HSE06+D3 gives CF5NS2 [P-1] (at p = 1.5 GPa) a calculated energy gap of 4.69 eV.